formula; symmetry; functional; result
SrCaTi2O6; Pmc21; r²SCAN+rVV10; "pressure derivative of the average refractive index (dn/dP) 5.39 10⁻³ per GPa; maximum stress-optic coefficient 13.1 per TPa; highest AO figure of merit for longitudinal acoustic waves 9.59 10⁻¹⁵ s³/kg; maximum n⁷p²/(ρv) for Brillouin scattering 1047.5 10⁻⁹ m² s/kg"
Zr3I2Br4; Cm; rev-vdW-DF2; magnetic moment per atom 0.00 μB per atom
ScZn2 intermetallic; P63/mmc; DFT (r2SCAN); "crystallographic density Dx 5.89 g/cm^3; ΔE vs. competing phases 18 meV/atom; cohesion energy 2.71 eV/atom; Fermi-level density of states 0.75 per eV per atom"
HgCdSi2As4; I-4; hybrid DFT (HSE06); volume per atom 24.0 Å³ per atom